Calculated properties

Compound & Space group & System & Functional & Nearest-neighbour Zr–C distance, charge state 0 [angstrom] & Δr(Zr) from the lattice site, q = 0 [angstrom] \\
\hline
3C-SiC & F-43m & Zr_Si center & HSE & 2.10 & 0.01 \\